First-principles data

Within HSEsol, the tantalum molybdenum carbide TaMoC$_2$ (P$\bar{6}$m2) is found to have a D(E) averaged from about 0.2 eV below to about 0.2 eV above E$_F$ of 0.376 states/eV per atom, a mean Fermi speed of 4.624 10⁵ m/s, an arithmetic mean of the Voigt and Reuss shear moduli of 211.4 GPa, a VRH-averaged elastic modulus E of 531.1 GPa, an elastic stiffness coefficient c$_{11}$ of 618.5 GPa and an elastic stiffness coefficient c$_{12}$ of 246.6 GPa.
WPd$_2$Ag intermetallic (P4/mmm) (at 16 GPa) was studied in HSEsol, where its D(E) averaged from about 0.2 eV below to about 0.2 eV above E$_F$ equals 0.674 states/eV per atom and its mean Fermi speed equals 4.692 10⁵ m/s.
Within HSE06 hybrid DFT, Hf2Au4Cd3 (P-3m1) is found to have a D(E) averaged from about 0.2 eV below to about 0.2 eV above E$_F$ of 0.339 states/eV per atom.
CoIrCuZn intermetallic (F$\bar{4}$3m) was studied in r2SCAN meta-GGA, where its D(E) averaged from about 0.2 eV below to about 0.2 eV above E$_F$ equals 0.527 states/eV per atom, its mean Fermi speed equals 3.974 10⁵ m/s, its spin polarization near E$_F$ equals -40.61 % and its largest local spin magnetic moment μ$_{spin}$ equals 2.100 μ_B.